According to LDA, a sheet of MoSeTe in P63mc (thickness of 3 layers) (remark: doubtful) has an ionization potential (IP) of 5.75 eV.

According to GGA-PBE, ordered PdTe0.5Se1.5(1 0 0) in P21 (12.1 Å thick film) has an ionization potential (IP) of 4.80 eV.